ZB GaAs, vacancy–H complex (V_As–H_i), charge -1, spin 1/2, about C1 symmetry, nucleus: Ga with 1 H at 1.58 Å and 3 As at 2.44 to 2.47 Å, 3.92 Å from the atom with the most spin; r2SCAN on HSE06 geometries (remark: this charge is never the stable one); net unpaired spin inside the atomic Voronoi polyhedron: 0.015 electrons
alpha-GeSe (Pnma, No. 62), interstitial C atom (C_i); HSE06 (remark: a charge may not be stable; a lower state may be missing; this method missed its lab check); (2+/+) CTL above the VBM: 0.29 eV; (2+/+) CTL below the CBM: 1.06 eV
amorphous oxide of Ga and Zn in the atomic ratio 2:1, O atom (bonded to 2 Ga and 2 Zn; to 1 Ga and 2 Zn without the defect; 3.93 Å from the defect) at interstitial H (charge -1; as H on metal; nearest metals Zn at 1.7 Å, Zn at 1.8 Å, Zn at 1.9 Å, Ga at 3.1 Å and Ga at 3.5 Å); LAK on r2SCAN geometries (remark: such values missed their lab check; a learned potential made the glass; usually not the lowest form at this charge; includes a lasting rearrangement of the glass); ¹⁷O quadrupole coupling constant (C_Q): 2.88 MHz
an isolated pair of neutral Zn and W atoms, lowest electronic state found, head-on collision, by centre-of-mass energy; scalar-relativistic r2SCAN (remark: not checked against measurements); classical turning point at 300 eV: 0.872 Å; classical turning point at 1000 eV: 0.655 Å; classical turning point at 3000 eV: 0.4805 Å
F-for-O substitution in the TiN(001)/a-HfO2/TiN(001) stack (excess O: 5.2 nm⁻²), in amorphous HfO2, 9.5 Å from the outermost electrode layer at interface 1, site with 4 Hf nearest neighbours, areal density 8.6×10¹³ cm⁻²; LAK (remark: one site in one model); charge state of the defect when the electrode sets the Fermi level: 1 e; defect-to-electrode electron transfer (Bader charge analysis): 0.35; QTAIM atomic charge of F: -0.83 e
gas-phase dissociative ionization e⁻ + Ru(MeCp)H → Ru(MeCp) + H⁺ + 2 e⁻; B2GP-PLYP-D3(BJ)//ωB97X-D3(BJ) (remark: not checked against measurements); thermochemical threshold Eth(0 K): 16.78 eV
4H-SiC (P63mc), interstitial Zn, 4H polytype, charge +2; PBEsol; distance between Zn and its 4 nearest C neighbours: 1.95 Å; harmonic zinc–carbon stretch constant for the 4 closest carbon atoms: 10.8 eV/Å²; distance between Zn and its 6 nearest Si neighbours: 2.34 Å; harmonic zinc–silicon stretch constant for the 6 closest silicon atoms: 7.6 eV/Å²
amorphous InGaZnO4, O atom (bonded to 1 Ga and 2 Zn at 1.87 to 1.91 Å), non-defective cell, melt-quench realization 2; HSE06 on r2SCAN geometries (remark: such values missed their lab check; a learned potential made the glass); ¹⁷O quadrupole coupling constant (C_Q): 5.09 MHz